First-principles data

compound & symmetry & system & functional & calculated VBM–CBM gap [eV] \\
\hline
Cs₂PdS₂ & Cmc2₁ & - & MS1 & 1.59 \\
RhCo3Ni2Ga6 & I4/mmm & on the lattice of RhCo3Ni2Al6 & PBEsol & 0.00 \\
UPtAs₂ & P4/nmm & - & HSE06 & 0.00 \\
BaGaCuS₃ & Cmcm & - & r²SCANh & 0.63 \\
FeAuSb₄ & P2/m & +1.5% (001) biaxial strain & v2-sregTM & 0.00 \\
Mg4Se3S & P-43m & - & r²SCANh & 3.96 \\
RbIBr₂ & R-3m & - & MS1 & 2.47 \\
Mo₃Ru₃AgAl & Pmm2 & shear strain of +4.5% between the [010] and [001] directions & HSE06 & 0.00 \\